First-principles data

Formula; Space group; Case; Functional; Surface formation energy [J/m²]
(112) tetragonal GeS2 surface; I-42d; -; r2SCAN+rVV10; 0.6
(021) orthorhombic HoPdGa2 surface; Cmcm; -; r2SCAN; 1.4
(110) orthorhombic Mn3Pt7Au2 surface; C2221; -; r2SCAN; 1.6
(10-12) trigonal Zr4Mn3Fe3CoRu surface; P3m1; -; r2SCAN; 2.2
(011) orthorhombic LaAl3C3 surface; Pnma; -; r2SCAN; 1.2
(112) tetragonal Mn2Al2Si surface; P4/nmm; -; r2SCAN; 1.5
(010) orthorhombic Hf2NbO2N3 surface; Cmcm; -; r2SCAN; 1.3
Na2DyReO6; P21/c; (001) surface; r2SCAN; 0.9
(11-2) monoclinic Sc2HfO5 surface; C2/c; -; r2SCAN; 1.3
triclinic (C3AsN3F8)3(C3AsN3IF7); P1; (012) slab; r2SCAN+rVV10; 0.1
(110) tetragonal LiNi2Ga3 surface; P4/mmm; NSP calculation; r2SCAN; 0.9
(131) orthorhombic TiNb3Re2B4 surface; Amm2; -; LDA; 3.7
(10-12) hexagonal SrBe3O4 surface; P6322; -; r2SCAN; 1.4
(110) CsCl-type ZrCo surface; -; -; r2SCAN; 2.0
(010) orthorhombic SnWO4 surface; -; -; r2SCAN; 0.3
Ta3Be2Si; Cmcm; (001) surface; LDA; 3.2